Calculated properties

Compound, Symmetry, System, Theory, Remark, Result
MgO2, Pa-3, "Zr substituting for Mg, 1 in 8", DFT-PBEsol, -, ΔE_sub -2.3 eV
NaLiTe, "P4/nmm, No. 129", "(100) surface, 6.7 Å film", WC, doubtful: it includes the strain energy of another functional's geometry, specific surface energy 0.4 J m⁻²